Calculations on RaAu2 (P6/mmm) with isotropic Eliashberg theory in PBEsol yield a Tc (isotropic Migdal–Eliashberg) of 0.0 K.
With isotropic Eliashberg theory in PBEsol, we obtain for Ti3NbAu2C2 (P3m1) a Tc (isotropic Migdal–Eliashberg) of 2.0 K.
With isotropic Eliashberg theory in PBEsol, we obtain for CaBeSi (P63/mmc) a Tc (isotropic Migdal–Eliashberg) of 0.0 K.
Calculations on YAlSn (Cmcm) with isotropic Eliashberg theory in r²SCAN yield a Tc (isotropic Migdal–Eliashberg) of 0.0 K.
Calculations on PdIn (Pm-3m) with isotropic Eliashberg theory in PBEsol yield a Tc (isotropic Migdal–Eliashberg) of 0.8 K. Experimentally, it has a superconducting temperature of 0.7 K (B2).
With isotropic Eliashberg theory in r²SCAN, we obtain for YZrNbH3 (P4/nmm) a Tc (isotropic Migdal–Eliashberg) of 3.6 K.
Calculations on LiCu2Si (Fm-3m) with isotropic Eliashberg theory in PBEsol yield a Tc (isotropic Migdal–Eliashberg) of 0.0 K.
Calculations on La3Sn (Pm-3m) with isotropic Eliashberg theory in PBEsol yield a Tc (isotropic Migdal–Eliashberg) of 7.9 K.
Calculations on CrB-type yttrium monosilicide with isotropic Eliashberg theory in PBEsol yield a Tc (isotropic Migdal–Eliashberg) of 0.0 K.
With isotropic Eliashberg theory in PBEsol, we obtain for Ag3O (P-31m) a Tc (isotropic Migdal–Eliashberg) of 0.0 K.
Calculations on CaZnB2 (R3m) with isotropic Eliashberg theory in PBEsol yield a Tc (isotropic Migdal–Eliashberg) of 2.0 K.
With isotropic Eliashberg theory in PBEsol, we obtain for HfSb (P213) a Tc (isotropic Migdal–Eliashberg) of 0.0 K.
With isotropic Eliashberg theory in PBEsol, we obtain for ZrTa2NbB4 (Pmm2) a Tc (isotropic Migdal–Eliashberg) of 0.0 K.
With isotropic Eliashberg theory in PBEsol, we obtain for SrCoB (P4/nmm) a Tc (isotropic Migdal–Eliashberg) of 0.0 K.
Calculations on Nb7Se2 (I4/mmm) with isotropic Eliashberg theory in r²SCAN yield a Tc (isotropic Migdal–Eliashberg) of 4.6 K.
Calculations on BaCaAl2Si2 (P-6m2) with isotropic Eliashberg theory in PBEsol yield a Tc (isotropic Migdal–Eliashberg) of 0.7 K.
With isotropic Eliashberg theory in PBEsol, we obtain for Sr2LaNi (Cmcm) a Tc (isotropic Migdal–Eliashberg) of 0.2 K.
Calculations on LaRu2CP (Cmcm) with isotropic Eliashberg theory in r²SCAN yield a Tc (isotropic Migdal–Eliashberg) of 0.0 K.
With isotropic Eliashberg theory in PBEsol, we obtain for LiRuAl2 (Fm-3m) a Tc (isotropic Migdal–Eliashberg) of 0.2 K.
With isotropic Eliashberg theory in r²SCAN, we obtain for CuTlGa3 (P4/nmm) a Tc (isotropic Migdal–Eliashberg) of 4.5 K.
With isotropic Eliashberg theory in PBEsol, we obtain for RaAg2Tl (Pmma) a Tc (isotropic Migdal–Eliashberg) of 0.5 K.
With isotropic Eliashberg theory in PBEsol, we obtain for Pt2ZnGe3 (P-4m2) a Tc (isotropic Migdal–Eliashberg) of 0.5 K.
Calculations on C11b Zr2Pd with isotropic Eliashberg theory in r²SCAN yield a Tc (isotropic Migdal–Eliashberg) of 0.3 K.
Calculations on LaTlPb2 (P4/mmm) with isotropic Eliashberg theory in r²SCAN yield a Tc (isotropic Migdal–Eliashberg) of 0.1 K.
Calculations on ScMo2B6 (R-3m) with isotropic Eliashberg theory in r²SCAN yield a Tc (isotropic Migdal–Eliashberg) of 0.0 K.
With isotropic Eliashberg theory in PBEsol, we obtain for Ta7Ga (Im-3m) a Tc (isotropic Migdal–Eliashberg) of 5.4 K.
With isotropic Eliashberg theory in PBEsol, we obtain for Cu2As (P4/nmm) a Tc (isotropic Migdal–Eliashberg) of 0.3 K.
With isotropic Eliashberg theory in PBEsol, we obtain for LuAuGe (P63mc) a Tc (isotropic Migdal–Eliashberg) of 0.0 K.
With isotropic Eliashberg theory in PBEsol, we obtain for Ti2CBr2 (P-3m1) a Tc (isotropic Migdal–Eliashberg) of 0.0 K.
With isotropic Eliashberg theory in PBEsol, we obtain for CuAl2-type CuIn2 (I4/mcm) a Tc (isotropic Migdal–Eliashberg) of 0.5 K.
Calculations on PtTl2 (I4/mcm) with isotropic Eliashberg theory in r²SCAN yield a Tc (isotropic Migdal–Eliashberg) of 2.2 K. As measured, it has a superconducting temperature of 1.58 K (C16).
With isotropic Eliashberg theory in PBEsol, we obtain for NaSn (P4/mmm) a Tc (isotropic Migdal–Eliashberg) of 2.1 K.